* B2 rhodium aluminide in Pm$\bar{3}$m, Pt incorporated on the Rh sublattice ($\mathrm{Pt_{Rh}}$), 1 of 16 replaced: AM05 (remark: doubtful: it includes the strain energy of another functional's geometry) ΔE$_{sub}$ 0.44 eV
* Bi3InTe6 in Cm, Sb substituting for Bi (site 3 of 3), 1 in 9: MS0 (remark: doubtful: it includes the strain energy of another functional's geometry) ΔE$_{sub}$ 0.22 eV
* InGa$_2$AlAs$_4$ in I$\bar{4}$2m, Pb incorporated on the Ga sublattice ($\mathrm{Pb_{Ga}}$), 1 of 10 replaced: LDA+SOC (remark: doubtful: it includes the strain energy of another functional's geometry) ΔE$_{sub}$ 1.65 eV
* CsBC$_4$N$_4$ in C2/c, Ge incorporated on the B sublattice ($\mathrm{Ge_{B}}$), 1 of 4 replaced: DFT (PBEsol) (remark: doubtful: the cell isn't fully relaxed) ΔE$_{sub}$ 4.39 eV
* V$_3$Pd$_4$ in Cmmm, Ag incorporated on the Pd sublattice ($\mathrm{Ag_{Pd}}$) (15-fold site), 1 of 16 replaced: r2SCAN meta-GGA ΔE$_{sub}$ 0.50 eV
* AlB2-type ZrB2 in P6/mmm, Nb substituting for Zr, 1 in 8: PET-OMAD-S (machine-learned potential) ΔE$_{sub}$ 0.74 eV
* Ag$_5$Al$_7$ in Pm, Au incorporated on the Ag sublattice ($\mathrm{Au_{Ag}}$) (site 1 of 4), 1 of 10 replaced: HSE06 hybrid DFT ΔE$_{sub}$ -0.61 eV
* Ba$_2$CdAsBi in Cmc2$_1$, Si incorporated on the As sublattice ($\mathrm{Si_{As}}$), 1 of 6 replaced: SG4 ΔE$_{sub}$ 1.92 eV
* SrLaCuTe$_3$ in Cmcm, Zn incorporated on the Cu sublattice ($\mathrm{Zn_{Cu}}$), 1 of 6 replaced: PET-OMat-S+D3(BJ) (machine-learned potential) ΔE$_{sub}$ 0.02 eV
* CuBC$_4$N$_4$ (copper(I) tetracyanoborate) in P$\bar{4}$3m, Zn incorporated on the N sublattice ($\mathrm{Zn_{N}}$), 1 of 16 replaced: r2SCAN+D3(BJ)-ATM ΔE$_{sub}$ 5.32 eV
* Hf$_2$PtGa$_2$ in C2/m, Y incorporated on the Hf sublattice ($\mathrm{Y_{Hf}}$) (10-fold site), 1 of 12 replaced: HSE06 hybrid DFT ΔE$_{sub}$ -0.21 eV
* Pb$_3$Sn$_3$S$_4$Se$_2$ in P$\bar{1}$, Ga incorporated on the Sn sublattice ($\mathrm{Ga_{Sn}}$) (next to 3 S and 3 Se), 1 of 9 replaced: TM (remark: doubtful: it includes the strain energy of another functional's geometry) ΔE$_{sub}$ 0.84 eV
* Zr$_6$Bi$_2$As in P31m, Y incorporated on the Zr sublattice ($\mathrm{Y_{Zr}}$) (11-fold site), 1 of 18 replaced: HSE06 hybrid DFT ΔE$_{sub}$ -0.46 eV
* Fe$_6$Co$_3$Pt$_4$Ni$_3$ in Cmmm, Al incorporated on the Fe sublattice ($\mathrm{Al_{Fe}}$) (next to 2 Co, 4 Fe, 2 Ni and 4 Pt), 1 of 12 replaced: HSE06 hybrid DFT (remark: doubtful: it includes the strain energy of another functional's geometry) ΔE$_{sub}$ -0.96 eV
* InGa$_2$AlSb$_4$ in P$\bar{4}$2m, Sn incorporated on the Ga sublattice ($\mathrm{Sn_{Ga}}$), 1 of 8 replaced: HSE06 hybrid DFT (remark: doubtful: it includes the strain energy of another functional's geometry) ΔE$_{sub}$ 1.25 eV
* ZnSnPSb in I212121, O substituting for P, 1 in 8: PBEsol+D3 (remark: doubtful: it includes the strain energy of another functional's geometry) ΔE$_{sub}$ -1.08 eV
* YV6Sn6 in P6/mmm, Sb substituting for Sn (6-fold site), 1 in 18: PET-OMAD-S (machine-learned potential) ΔE$_{sub}$ -0.20 eV
* ScFeGe in P4/nmm, Cr substituting for Fe, 1 in 8: PET-OMat-S (machine-learned potential) ΔE$_{sub}$ 0.27 eV
* Ba4Ti3O10 in Fmm2, Zr substituting for Ti (site 1 of 2), 1 in 6: r2SCAN+D3(BJ)-ATM ΔE$_{sub}$ -0.84 eV
* zinc-blende ZnS in F$\bar{4}$3m, Cr incorporated on the Zn sublattice ($\mathrm{Cr_{Zn}}$), 1 of 16 replaced: PET-OMat-S (machine-learned potential) ΔE$_{sub}$ 1.39 eV
* Pd$_3$In in Pm$\bar{3}$m, Fe incorporated on the Pd sublattice ($\mathrm{Fe_{Pd}}$), 1 of 24 replaced: PET-OMat-S (machine-learned potential) ΔE$_{sub}$ 0.57 eV
* Mo3Al2C in P4132, Fe substituting for Mo, 1 in 12: r2SCAN meta-GGA ΔE$_{sub}$ 0.35 eV
* W$_2$Mo$_2$CrC$_5$ in Amm2, B incorporated on the C sublattice ($\mathrm{B_{C}}$) (site 4 of 5), 1 of 25 replaced: HSE06 hybrid DFT ΔE$_{sub}$ 0.97 eV
* In3S4 in I41/amd, Cd substituting for In (6-fold site), 1 in 12: DFT (PBEsol) ΔE$_{sub}$ -0.53 eV
* MgInCl$_3$ in Pm$\bar{3}$m, Se incorporated on the Cl sublattice ($\mathrm{Se_{Cl}}$), 1 of 24 replaced: DFT-LDA (remark: doubtful: it includes the strain energy of another functional's geometry) ΔE$_{sub}$ 2.94 eV
* CsRbCd$_2$P$_2$ in P$\bar{3}$m1, Ge incorporated on the P sublattice ($\mathrm{Ge_{P}}$), 1 of 8 replaced: DFT (PBEsol) ΔE$_{sub}$ 1.28 eV
* ordered CaSe$_{0.25}$Te$_{0.75}$ in Cmmm, I incorporated on the Se sublattice ($\mathrm{I_{Se}}$), 1 of 4 replaced: PET-MAD-S 1.6+D3(BJ) (machine-learned potential) ΔE$_{sub}$ 0.77 eV
* ordered PbS$_{0.875}$Se$_{0.125}$ in Cmmm, P incorporated on the S sublattice ($\mathrm{P_{S}}$) (site 2 of 3), 1 of 14 replaced: DFT (PBEsol) ΔE$_{sub}$ 1.72 eV
* chalcopyrite cadmium tin arsenide, Se incorporated on the Cd sublattice ($\mathrm{Se_{Cd}}$), 1 of 8 replaced: r2SCAN meta-GGA (remark: doubtful) ΔE$_{sub}$ 1.89 eV
* Ba$_2$CdS$_3$ in Pnma, Sc incorporated on the Ba sublattice ($\mathrm{Sc_{Ba}}$) (10-fold site), 1 of 16 replaced: DFT (PBEsol) ΔE$_{sub}$ 2.27 eV
* BeCdGeO$_4$ in I$\bar{4}$, Bi incorporated on the Ge sublattice ($\mathrm{Bi_{Ge}}$), 1 of 5 replaced: optPBE-vdW (remark: doubtful: it includes the strain energy of another functional's geometry) ΔE$_{sub}$ 3.56 eV
* SmTlS$_2$ in R$\bar{3}$m, La incorporated on the Sm sublattice ($\mathrm{La_{Sm}}$), 1 of 7 replaced: r2SCAN meta-GGA (remark: doubtful: it includes the strain energy of another functional's geometry) ΔE$_{sub}$ -2.22 eV